Simulation summary

Crystal & Symmetry & Theory & Convex hull distance ΔE_hull [meV per atom] & Cohesive energy of the solid [eV per atom] & Density [g/cm3] \\
\hline
Ba3Si2B6O16 & P-1 & r²SCAN & 0.0 & 6.60 & 4.22 \\